Computed values

r²SCAN-D4//ωB97X-D3(BJ) predicts that the homogeneous gas reaction in which Pt(CH3)2(CO) oxidatively adds CH3OH to afford PtH(CH3O)(CH3)2(CO) (remark: the same calculation in ωB97M-V missed its lab check on transition metals' reaction enthalpies; a species has a lower, rearranged form; the path may end in a higher isomer of the product) has an enthalpy change of the reaction at 298 K of 29.4 kJ/mol.

ωB97M-V//ωB97X-D3(BJ) gives the gas-phase oxidative addition Rh(EtCp) + Cl2 → Rh(EtCp)Cl2 (remark: this method missed its lab check on transition metals' reaction enthalpies) an enthalpy change of the reaction at 298 K of -433.1 kJ/mol, a ΔG of reaction at 100 °C and 1 bar of -370.1 kJ/mol, a ΔG of reaction at 200 °C and 1 bar of -352.6 kJ/mol, a ΔG of reaction at 300 °C and 1 bar of -335.2 kJ/mol and a ΔG of reaction at 400 °C and 1 bar of -317.7 kJ/mol.

r²SCAN-D4//ωB97X-D3(BJ) gives the gas-phase protolysis ZnH(C2H5) + H2 → ZnH2 + C2H6 an enthalpy change of the reaction at 298 K of -37.0 kJ/mol.

PBE0-D3(BJ)//ωB97X-D3(BJ) gives the gas-phase reaction of GaF3 with Al(N(CH3)2)3 giving Ga(N(CH3)2)F2 and Al(N(CH3)2)2F by ligand exchange (remark: not checked against measurements) an enthalpy change of the reaction at 298 K of -81.6 kJ/mol.

PW6B95-D3(BJ)//ωB97X-D3(BJ) predicts that the addition reaction VOCl3 + HI → V(OH)Cl3I in the gas phase (remark: not checked against measurements) has an enthalpy change of the reaction at 298 K of 59.1 kJ/mol.

CCSD(T)//ωB97X-D3(BJ) predicts that the gas-phase insertion MoO2Cl2 + SiHCl → MoO2(SiHCl2)Cl (remark: the same calculation in ωB97M-V missed its lab check on transition metals' reaction enthalpies; a species has a lower, rearranged form) has an enthalpy change of the reaction at 298 K of -164.7 kJ/mol.

CCSD(T)//ωB97X-D3(BJ) predicts that the gas-phase oxidative addition RhCl3 + Si2H6 → Rh(SiH3)2Cl3 (remark: the same calculation in ωB97M-V missed its lab check on transition metals' reaction enthalpies; a ground state's spin is unsure; a species has a lower, rearranged form; an atom bridges the metal and another atom in the product; a species is a high-lying triplet, not what would really form) has an enthalpy change of the reaction at 298 K of -113.6 kJ/mol.

r²SCAN-D4//ωB97X-D3(BJ) predicts that WH2F4 + H2 → WH3F3 + HF (gas-phase protonolysis) (remark: the same calculation in ωB97M-V missed its lab check on transition metals' reaction enthalpies) has an enthalpy change of the reaction at 298 K of 100.4 kJ/mol.